Simulation summary

1. ferroelectric orthorhombic HfO$_{2}$, strontium replacing hafnium next to strontium replacing hafnium, charge -1, spin 1/2, about C1 symmetry, nucleus: O with 1 O at 2.06 Å, 2 Hf at 2.09 to 2.10 Å and 1 Sr at 2.33 Å, with the most spin: r2SCAN on HSE06 geometries (remark: the electron may be partly the host's own) ¹⁷O quadrupolar coupling constant C$_{Q}$ -9.11 MHz, net spin within the atom's Voronoi cell 0.570 electrons
2. α-Al$_{2}$O$_{3}$ (space group R$\bar{3}$c), manganese replacing aluminum, charge -1, spin 5/2, about C3 symmetry, nucleus: O with 3 Al at 1.81 to 1.93 Å and 1 Mn at 2.21 Å, 2.21 Å from the atom with the most spin, mean of 3 alike: r2SCAN on HSE06 geometries ¹⁷O quadrupolar coupling constant C$_{Q}$ 2.54 MHz, net spin within the atom's Voronoi cell 0.055 electrons
3. InGaZnO$_{4}$ (space group P2/m), rhodium replacing gallium, Ga and Zn ordered in rows, charge -1, spin 1/2, about Cs symmetry, nucleus: O with 1 Ga at 1.81 Å, 2 Zn at 1.95 to 2.19 Å and 1 Rh at 2.09 Å, 2.09 Å from the atom with the most spin, mean of 2 alike: r2SCAN on HSE06 geometries ¹⁷O quadrupolar coupling constant C$_{Q}$ 4.09 MHz, net spin within the atom's Voronoi cell 0.029 electrons
4. β-Ga$_{2}$O$_{3}$ (space group C2/m), chlorine replacing oxygen next to magnesium replacing gallium, charge +1, spin 1/2, on the O site with 3 Ga at a mean 1.91 Å and the Ga site with 6 O at a mean 2.00 Å, about C1 symmetry, nucleus: O with 2 Ga at 1.92 to 2.09 Å and 1 Mg at 2.17 Å, with the most spin: r2SCAN on HSE06 geometries ¹⁷O quadrupolar coupling constant C$_{Q}$ -10.9 MHz, net spin within the atom's Voronoi cell 0.730 electrons
5. HfSiO$_{4}$ (space group I4$_{1}$/amd), boron replacing silicon next to a silicon-on-hafnium antisite, charge -2, spin 1/2, about Cs symmetry, nucleus: O with 1 Si at 1.63 Å and 2 Hf at 2.08 to 2.34 Å, 4.71 Å from the atom with the most spin: r2SCAN on HSE06 geometries ¹⁷O quadrupolar coupling constant C$_{Q}$ -2.71 MHz, net spin within the atom's Voronoi cell 0.007 electrons
6. monoclinic ZrO$_{2}$, germanium replacing zirconium next to an interstitial fluorine atom, charge 0, spin 1/2, about C1 symmetry, nucleus: O with 3 Zr at 2.04 to 2.11 Å, 4.58 Å from the atom with the most spin: r2SCAN on HSE06 geometries (remark: a lower, rearranged state exists) ¹⁷O quadrupolar coupling constant C$_{Q}$ -0.68 MHz, net spin within the atom's Voronoi cell 0.023 electrons
7. rutile TiO2 (space group P42/mnm), Os on Ti's site, charge +2, spin 1, about C2h symmetry, nucleus: O with 1 Os at 1.87 Å and 2 Ti at 2.09 to 2.10 Å, 1.87 Å from the atom with the most spin, mean of 2 alike: r2SCAN on HSE06 geometries ¹⁷O quadrupolar coupling constant C$_{Q}$ -1.53 MHz, net spin within the atom's Voronoi cell 0.087 electrons
8. HfZrO$_{4}$ (space group Pc), gallium replacing hafnium next to lanthanum replacing hafnium, polar orthorhombic phase, Hf and Zr in alternate (001) planes, charge -1, spin 1/2, about C1 symmetry, nucleus: O with 1 Ga at 1.93 Å, 1 O at 2.09 Å, 1 Zr at 2.13 Å and 1 La at 2.44 Å, 2.09 Å from the atom with the most spin: r2SCAN on HSE06 geometries (remark: this charge is never the stable one; the sign means little, as η is near 1) ¹⁷O quadrupolar coupling constant C$_{Q}$ 6.03 MHz
9. MgO, titanium replacing magnesium next to a magnesium vacancy, charge +2, spin 1, about C2v symmetry, nucleus: O with 6 Mg at 2.08 to 2.14 Å, 2.94 Å from the atom with the most spin, mean of 2 alike: r2SCAN on HSE06 geometries (remark: HSE06, which gave the structure, may spread the hole too far) ¹⁷O quadrupolar coupling constant C$_{Q}$ -0.88 MHz, net spin within the atom's Voronoi cell 0.041 electrons
10. α-quartz SiO$_{2}$ (space group P3$_{2}$21), hafnium replacing silicon next to tin replacing silicon, charge -1, spin 1/2, about C1 symmetry, nucleus: O with 2 Si at 1.61 to 1.62 Å, 3.14 Å from the atom with the most spin: r2SCAN on HSE06 geometries (remark: a lower, rearranged state exists) ¹⁷O quadrupolar coupling constant C$_{Q}$ -5.47 MHz, net spin within the atom's Voronoi cell 0.064 electrons
11. ZrSiO$_{4}$ (space group I4$_{1}$/amd), phosphorus replacing silicon next to an interstitial hydrogen atom, charge -1, spin 1/2, about C1 symmetry, nucleus: O with 1 Si at 1.61 Å and 2 Zr at 2.19 to 2.20 Å, 2.2 Å from the atom with the most spin: PBEsol on HSE06 geometries (remark: this charge is never the stable one; the sign means little, as η is near 1) ¹⁷O quadrupolar coupling constant C$_{Q}$ -2.55 MHz
12. antiferrodistortive SrTiO$_{3}$, chromium replacing titanium, charge 0, spin 1, about C1 symmetry, nucleus: O with 1 Ti at 1.89 Å, 1 Cr at 1.97 Å and 2 Sr at 2.69 to 2.70 Å, 1.97 Å from the atom with the most spin: r2SCAN on HSE06 geometries (remark: some of the distortion may be the host's own) ¹⁷O quadrupolar coupling constant C$_{Q}$ -2.53 MHz, net spin within the atom's Voronoi cell 0.032 electrons